Q: What does ωB97M-V/SMD//B3LYP-D4 give for the intermediate in the aqueous oxidation of the Si-P bond of SiH2(OH)-PH2 (a cluster model of phosphorus-doped silicon) by peracetic acid with HF (3 further explicit waters, etchant at 1 mol/L, its parts already together, multistep oxidation; at this point: adduct)?
A: The Wiberg index of the scissile Si–P bond to the leaving group is 0.95, the q_IAO(central Si) is 0.98 e and the IAO charge q(P) of the leaving atom is -0.18 e.

Task: estimate the ωB97M-V/SMD//B3LYP-D4 result for the second transition state in the aqueous cleavage of the Si-P bond of SiH2(OH)-PH2 (a cluster model of phosphorus-doped silicon) by HF with H3O⁺ (3 further explicit waters, etchant at 1 mol/L, its parts already together, associative path; at this point: H transfer).
Answer: Wiberg index of the scissile Si–P bond to the leaving group 0.85, q_IAO(central Si) 1.10 e and IAO charge q(P) of the leaving atom 0.10 e